Computed values

HfSnS4 (space group Imma), (110) surface, 7.8 Å film by DFT (PBE) → average nearest-neighbor distance 2.456 Å, geometric slab thickness excluding atomic radii 5.970 Å, separation of the closest pair of atoms 2.416 Å
orthorhombic Sc$_{2}$In$_{2}$AlN$_{5}$(010) surface (space group No. 44), film 6.8 angstroms in thickness by DFT (PBEsol) → average nearest-neighbor distance 2.180 Å, geometric slab thickness excluding atomic radii 4.664 Å, separation of the closest pair of atoms 2.062 Å
orthorhombic Ta$_{5}$Ge$_{3}$ (space group No. 69), neutral missing Ta atom (11-fold site), Ta-rich environment, 32 atoms per supercell by r2SCAN meta-GGA (remark: doubtful: it includes the strain energy of another functional's geometry) → ΔE$_{f}$ 2.29 eV
tetragonal BaPd$_{2}$PSb (space group No. 99) by MACE-MPA-0 (machine-learned potential) → atomic volume 23.6 Å3/atom
tetragonal WMo$_{2}$(001) surface (space group No. 139), film 14.1 angstroms in thickness by DFT (PBE) (remark: doubtful: it includes the strain energy of another functional's geometry) → surface energy γ 6.80 J/m²
rhombohedral InGaO$_{3}$ (space group No. 148) by DFT (PBEsol) → computed VBM–CBM gap 1.67 eV; vs observed: InGaO3 (β-Ga2O3 type, C2/m): band gap 3.3 eV (approximate)
rhombohedral Cd$_{2}$Sn$_{2}$SSe$_{3}$ (space group No. 160), neutral missing Sn atom (next to 6 Se), relative to the pure elements, supercell of 32 atoms by DFT-LDA → ΔE$_{f}$ 0.68 eV
monoclinic ordered PtGe$_{0.5}$Si$_{0.5}$ (space group No. 6) by r2SCAN meta-GGA → formation energy from the elements -0.58 eV per atom